First-principles data

crystal  symmetry  system  functional  remark  generalised configuration coordinate offset ΔQ between the +1 and 0 charge states [amu^½ Å]  largest atomic displacement between the +1 and 0 charge states [angstrom]
bixbyite In2O3  Ia-3  Cu on In's site, on the In site with 6 O neighbours at a mean 2.18 Å, net spin 3 μB at charge +1 and 2 μB at charge 0  HSE06  the spin is unsure  2.85  0.22